r2SCAN+rVV10 gives Bi2CdMg2 [P3m1, #156] an energy of formation of -0.19 eV per atom. r2SCAN+rVV10 gives Al2CuAgS4 [I-4, #82] (temperature: 300) a lattice thermal conductivity along c at 300 K by the Boltzmann equation in r2SCAN of 1.89 W/(m K). r2SCAN meta-GGA predicts that Al2SrS4 [Cccm, #66] has a net moment of 0.00 μB per atom. HSE06 hybrid DFT gives Ti3Sn7O20 [Cmmm] a computed least direct gap of 3.23 eV and a computed band gap with spin-orbit coupling of 3.24 eV. r2SCAN meta-GGA gives Hf3Si2 [P4/mbm, #127] a width of the hyperbolic range of photon energy of 0.00 eV, a chroma C* of 4, a lightness L* of 75, a redness a* of 0.00, a yellowness b* of 4 and a least plasma energy over polarisations of 3.32 eV. r2SCAN meta-GGA predicts that Sc5N4 [I4/m, #87] has a bulk modulus of 169 GPa. derived from displacements and Berry phases for the dielectric response (r2SCAN+U) predicts that TiV3O9 [Cc] has a lowest polar vibration of 53 cm⁻¹. derived from displacements and Berry phases for the dielectric response (r2SCAN) predicts that PdMnO4 [P2_1/c, #14] has a lowest polar vibration of 199 cm⁻¹. r2SCAN meta-GGA gives α-SrSiO3 [C2/c, #15] a lattice thermal conductivity in its best direction at 300 K by the Boltzmann equation in r2SCAN of 3.72 W/(m K). DD-RSH-CAM with spin-orbit coupling gives Zn2CdSrS4 [I-42m, #121] a computed band gap of 3.54 eV. r2SCAN meta-GGA gives TcNi6Ga [P4/mmm] a net moment of 0.26 μB per atom. Boltzmann equation in the hybrid HSE06, with Ca's mass set to 87.6 predicts that ilmenite-type SnCaO3 (temperature: 300, mass of: Ca, mass: 87.6) has a share of the lattice thermal conductivity that is tunnelling between modes at 300 K by the Boltzmann equation in HSE06, with one element's mass changed of 2.26 %, a share of the heat-carrying phonons' scattering that is by four-phonon collisions at 300 K by the Boltzmann equation in HSE06, with one element's mass changed of 3.8 %, a free path beyond which half of the heat is carried at 300 K by the Boltzmann equation in HSE06, with one element's mass changed of 90.1 nm, a lattice thermal conductivity along a at 300 K by the Boltzmann equation in HSE06, with one element's mass changed of 11.63 W/(m K), a lattice thermal conductivity along b at 300 K by the Boltzmann equation in HSE06, with one element's mass changed of 11.63 W/(m K) and a lattice thermal conductivity along c at 300 K by the Boltzmann equation in HSE06, with one element's mass changed of 8.92 W/(m K). r2SCAN+rVV10, for the best-conducting or the mean polarisation gives Li2Sr3Nb4O13 [I4/mmm] an energy of the lowest plasmon for the best-conducting or the mean polarisation of 1.79 eV. r2SCAN meta-GGA predicts that Pd2MnIn [Fm-3m] has a bulk modulus of 138 GPa. r2SCAN meta-GGA predicts that Sc3As2Se [Immm, #71] has a net moment of 0.00 μB per atom. r2SCAN, with independent particles predicts that G-phase Co16Nb6Ge7 has a film's extinction coefficient k at 365 nm of 2.91 and a film's refractive index n at 365 nm of 2.50.